When TiWCu (P4/nmm) is calculated with r²SCAN, the volume is 15 Å³/atom. We ran r²SCAN on YZr5Ru6 (Cmmm) and found that its permittivity at 633 nm (ε1) is 2.1 and its permittivity at 633 nm (ε2) is 22.